crystal  case  method  remark  result
perovskite SrTiO$_{3}$ supercell of 8 formula units with 1 Ti replaced by Ga and 1 H added interstitially  lowest arrangement found, stress-free, space group Pm  r²SCAN+rVV10  not checked against measurements; its symmetry isn't settled  avg. bond distance for Sr 2.730 angstrom; shortest Sr bond length 2.573 angstrom; effective coordination number of Sr 11.2; largest strontium shift from the ideal position 0.13 angstrom; avg. bond distance for Ti 1.948 angstrom; shortest Ti bond length 1.808 angstrom
perovskite SrHfO$_{3}$ with 1 Mg and 2 Nb both substituting for Hf per 8 formula units  lowest arrangement found, stress-free, space group P-1  r²SCAN+rVV10  not checked against measurements  avg. bond distance for Sr 2.704 angstrom; shortest Sr bond length 2.485 angstrom; effective coordination number of Sr 8.8; largest strontium shift from the ideal position 0.23 angstrom; avg. bond distance for Mg 2.086 angstrom; shortest Mg bond length 2.031 angstrom
Zr-alloyed SrTiO$_{3}$ perovskite with 1 Zr on the Ti sublattice per 4 formula units  (001) film at +3% biaxial strain, space group P1  r²SCAN+rVV10  not checked against measurements; for one orientation of the dopants; its symmetry isn't settled  avg. bond distance for Sr 2.754 angstrom; shortest Sr bond length 2.578 angstrom; effective coordination number of Sr 10.2; largest strontium shift from the ideal position 0.18 angstrom; avg. bond distance for Zr 2.077 angstrom; shortest Zr bond length 2.047 angstrom
Ruddlesden-Popper Sr2HfO4  (001) film at +2% biaxial strain, space group P42/ncm  r²SCAN+rVV10  not checked against measurements  avg. bond distance for Sr 2.618 angstrom; shortest Sr bond length 2.394 angstrom; effective coordination number of Sr 6.4; largest strontium shift from the ideal position 0.16 angstrom; avg. bond distance for Hf 2.093 angstrom; shortest Hf bond length 2.071 angstrom
perovskite phase of SrTiO$_{3}$  (110) film at +2% biaxial strain, space group Cc  r²SCAN+rVV10  not checked against measurements  avg. bond distance for Sr 2.761 angstrom; shortest Sr bond length 2.626 angstrom; effective coordination number of Sr 11.4; largest strontium shift from the ideal position 0.12 angstrom; avg. bond distance for Ti 1.950 angstrom; shortest Ti bond length 1.875 angstrom
perovskite SrTiO3 with 1 Sc for Ti and 1 interstitial H in 8 formula units  lowest arrangement found, stress-free, space group P1  r²SCAN+rVV10  not checked against measurements  avg. bond distance for Sr 2.730 angstrom; shortest Sr bond length 2.530 angstrom; effective coordination number of Sr 10.9; largest strontium shift from the ideal position 0.16 angstrom; avg. bond distance for Ti 1.943 angstrom; shortest Ti bond length 1.838 angstrom
RP-phase Sr$_{5}$Ti$_{4}$O$_{13}$  (001) film at +1% biaxial strain, space group Cmc21  r²SCAN+rVV10  not checked against measurements; its symmetry isn't settled  avg. bond distance for Sr 2.722 angstrom; shortest Sr bond length 2.467 angstrom; effective coordination number of Sr 10.6; largest strontium shift from the ideal position 0.07 angstrom; avg. bond distance for Ti 1.954 angstrom; shortest Ti bond length 1.902 angstrom
Ge-alloyed SrTiO$_{3}$ perovskite with 1 Ge on the Ti sublattice per 8 formula units  stress-free, space group R-3  r²SCAN+rVV10  not checked against measurements; its symmetry isn't settled  avg. bond distance for Sr 2.739 angstrom; shortest Sr bond length 2.652 angstrom; effective coordination number of Sr 11.8; largest strontium shift from the ideal position 0.02 angstrom; avg. bond distance for Ti 1.948 angstrom; shortest Ti bond length 1.940 angstrom
a (111) superlattice of perovskite SrTiO3 and CaHfO3  2 and 2 cation planes in turn, stress-free, space group R3  r²SCAN+rVV10  not checked against measurements  avg. bond distance for Sr 2.708 angstrom; shortest Sr bond length 2.512 angstrom; effective coordination number of Sr 9.9; largest strontium shift from the ideal position 0.10 angstrom; avg. bond distance for Ca 2.407 angstrom; shortest Ca bond length 2.315 angstrom
Hf-alloyed SrTiO$_{3}$ perovskite with 1 Hf on the Ti sublattice per 4 formula units  (001) film at +2% biaxial strain, space group P1  r²SCAN+rVV10  not checked against measurements; for one orientation of the dopants  avg. bond distance for Sr 2.753 angstrom; shortest Sr bond length 2.577 angstrom; effective coordination number of Sr 10.5; largest strontium shift from the ideal position 0.15 angstrom; avg. bond distance for Hf 2.062 angstrom; shortest Hf bond length 2.036 angstrom
a (111) superlattice of perovskite SrTiO3 and LaAlO3  1 and 1 cation planes in turn, stress-free, space group I-4  r²SCAN+rVV10  not checked against measurements; its symmetry isn't settled  avg. bond distance for Sr 2.693 angstrom; shortest Sr bond length 2.599 angstrom; effective coordination number of Sr 11.5; largest strontium shift from the ideal position 0.00 angstrom; avg. bond distance for La 2.669 angstrom; shortest La bond length 2.550 angstrom
perovskite SrHfO3 with 2 Ta for Hf and 1 Sr vacancy in 8 formula units  lowest arrangement found, stress-free, space group P1  r²SCAN+rVV10  not checked against measurements  avg. bond distance for Sr 2.713 angstrom; shortest Sr bond length 2.511 angstrom; effective coordination number of Sr 9.2; largest strontium shift from the ideal position 0.14 angstrom; avg. bond distance for Hf 2.071 angstrom; shortest Hf bond length 2.025 angstrom
perovskite phase of SrTiO$_{3}$  (111) film clamped to the lattice of BaSnO3, space group Cc  r²SCAN+rVV10  not checked against measurements  avg. bond distance for Sr 2.780 angstrom; shortest Sr bond length 2.607 angstrom; effective coordination number of Sr 10.5; largest strontium shift from the ideal position 0.26 angstrom; avg. bond distance for Ti 1.929 angstrom; shortest Ti bond length 1.840 angstrom
perovskite phase of SrSnO$_{3}$  (111) film at 0% biaxial strain, space group Pnma  r²SCAN+rVV10  not checked against measurements  avg. bond distance for Sr 2.672 angstrom; shortest Sr bond length 2.509 angstrom; effective coordination number of Sr 8.4; largest strontium shift from the ideal position 0.16 angstrom; avg. bond distance for Sn 2.057 angstrom; shortest Sn bond length 2.056 angstrom
RP-phase Sr$_{2}$TiO$_{4}$  (001) film at +0.5% biaxial strain, space group I4/mmm  r²SCAN+rVV10  not checked against measurements  avg. bond distance for Sr 2.664 angstrom; shortest Sr bond length 2.462 angstrom; effective coordination number of Sr 8.6; largest strontium shift from the ideal position 0.03 angstrom; avg. bond distance for Ti 1.958 angstrom; shortest Ti bond length 1.948 angstrom
perovskite SrTiO3 with 4 Ca for Sr in 8 formula units  one quasi-random cell, (001) film at -2% biaxial strain, space group P42mc  r²SCAN+rVV10  not checked against measurements; for one orientation of the dopants  avg. bond distance for Sr 2.656 angstrom; shortest Sr bond length 2.466 angstrom; effective coordination number of Sr 10.0; largest strontium shift from the ideal position 0.20 angstrom; avg. bond distance for Ca 2.524 angstrom; shortest Ca bond length 2.347 angstrom
(111) superlattice composed of the perovskites SrTiO$_{3}$ and BaTiO$_{3}$  1 and 1 cation planes in turn, stress-free, space group R3m  r²SCAN+rVV10  not checked against measurements  avg. bond distance for Sr 2.787 angstrom; shortest Sr bond length 2.709 angstrom; effective coordination number of Sr 11.8; largest strontium shift from the ideal position 0.11 angstrom; avg. bond distance for Ba 2.793 angstrom; shortest Ba bond length 2.750 angstrom
Sn-alloyed SrTiO$_{3}$ perovskite with 1 Sn on the Ti sublattice per 8 formula units  stress-free, space group R3  r²SCAN+rVV10  not checked against measurements  avg. bond distance for Sr 2.733 angstrom; shortest Sr bond length 2.564 angstrom; effective coordination number of Sr 11.1; largest strontium shift from the ideal position 0.08 angstrom; avg. bond distance for Ti 1.950 angstrom; shortest Ti bond length 1.897 angstrom
Ruddlesden-Popper Sr4Ti3O10  (001) film at +1% biaxial strain, space group Fmm2  r²SCAN+rVV10  not checked against measurements  avg. bond distance for Sr 2.713 angstrom; shortest Sr bond length 2.467 angstrom; effective coordination number of Sr 10.2; largest strontium shift from the ideal position 0.05 angstrom; avg. bond distance for Ti 1.957 angstrom; shortest Ti bond length 1.913 angstrom